DFT results

With r2SCAN, we obtain for A15 Zr3Au an rms Fermi velocity of 3.37 10⁵ m/s.

Calculations on intermetallic Ca2Rh3In (R-3m) with r2SCAN yield an rms Fermi velocity of 4.61 10⁵ m/s, a ħω_p,a of 3.62 eV, an intraband plasma frequency for b-axis polarisation of 3.62 eV and an intraband plasma frequency for c-axis polarisation of 4.24 eV.